First-principles data

formula  symmetry  case  theory  result
SnNi₂Te₃  P3̄m1, no. 164  Mössbauer signal from 119Sn nuclei  r2SCAN+rVV10  isomer shift against CaSnO3 or SnO2 (Sn) 2.78 mm/s; quadrupole splitting (Sn) -0.35 mm/s; field gradient Vzz (Sn) 4.23 ×10²¹ V/m²; field gradient's asymmetry (Sn) 0.00
CaLaMg2Sn2  P-3m1  119Sn Mössbauer spectrum  r2SCAN  isomer shift against CaSnO3 or SnO2 (Sn) 1.77 mm/s; quadrupole splitting (Sn) -0.16 mm/s; field gradient Vzz (Sn) 1.91 ×10²¹ V/m²; field gradient's asymmetry (Sn) 0.00
SnEu₂O₄  Pbam, no. 55  Mössbauer signal from 119Sn nuclei  r2SCAN  isomer shift against CaSnO3 or SnO2 (Sn) 0.58 mm/s; quadrupole splitting (Sn) 1.15 mm/s; field gradient Vzz (Sn) -12.4 ×10²¹ V/m²; field gradient's asymmetry (Sn) 0.87
SnAgMg₆  P6̄m2, no. 187  Mössbauer signal from 119Sn nuclei  r2SCAN  isomer shift against CaSnO3 or SnO2 (Sn) 2.18 mm/s; quadrupole splitting (Sn) -0.23 mm/s; field gradient Vzz (Sn) 2.80 ×10²¹ V/m²; field gradient's asymmetry (Sn) 0.00
SnInHf₄B₂  P6̄m2, no. 187  Mössbauer signal from 119Sn nuclei  r2SCAN  isomer shift against CaSnO3 or SnO2 (Sn) 2.08 mm/s; quadrupole splitting (Sn) 2.73 mm/s; field gradient Vzz (Sn) -32.9 ×10²¹ V/m²; field gradient's asymmetry (Sn) 0.00
diamond cubic Sn  -  Mössbauer signal from 119Sn nuclei  r2SCAN  isomer shift against CaSnO3 or SnO2 (Sn) 2.00 mm/s; quadrupole splitting (Sn) 0.00 mm/s
SnMnSbO₆  C2/c, no. 15  Mössbauer signal from 119Sn nuclei  r2SCAN  isomer shift against CaSnO3 or SnO2 (Sn) 0.20 mm/s; quadrupole splitting (Sn) 1.15 mm/s; field gradient Vzz (Sn) -12.9 ×10²¹ V/m²; field gradient's asymmetry (Sn) 0.67
RuSnLiO₄  Imma, no. 74  Mössbauer signal from 119Sn nuclei  r2SCAN  isomer shift against CaSnO3 or SnO2 (Sn) 0.55 mm/s; quadrupole splitting (Sn) 0.76 mm/s; field gradient Vzz (Sn) -8.30 ×10²¹ V/m²; field gradient's asymmetry (Sn) 0.80
SnNb₃B₂  P6₃/mmc, no. 194  Mössbauer signal from 119Sn nuclei  r2SCAN  isomer shift against CaSnO3 or SnO2 (Sn) 1.93 mm/s; quadrupole splitting (Sn) 2.22 mm/s; field gradient Vzz (Sn) -26.8 ×10²¹ V/m²; field gradient's asymmetry (Sn) 0.00
SnGa₂GeS₆  Fdd2, no. 43  Mössbauer signal from 119Sn nuclei  r2SCAN+rVV10  isomer shift against CaSnO3 or SnO2 (Sn) 3.90 mm/s; quadrupole splitting (Sn) -0.66 mm/s; field gradient Vzz (Sn) 7.31 ×10²¹ V/m²; field gradient's asymmetry (Sn) 0.76
SnAuTe  Pca2₁, no. 29  Mössbauer signal from 119Sn nuclei  r2SCAN+rVV10  isomer shift against CaSnO3 or SnO2 (Sn) 2.56 mm/s; quadrupole splitting (Sn) -0.61 mm/s; field gradient Vzz (Sn) 7.41 ×10²¹ V/m²; field gradient's asymmetry (Sn) 0.08
CrSnSe3  R-3  119Sn Mössbauer spectrum  r2SCAN  isomer shift against CaSnO3 or SnO2 (Sn) 2.92 mm/s; quadrupole splitting (Sn) -0.28 mm/s; field gradient Vzz (Sn) 3.37 ×10²¹ V/m²; field gradient's asymmetry (Sn) 0.00